Compound, Symmetry, Method, Net magnetic moment [μB/atom]
ordered AgMg₂In₀.₁₂₅Al₀.₈₇₅Te₄, I4̄2m, HSEsol, 0.0
beta-Ga2O3, C2/m, PBE0, 0.0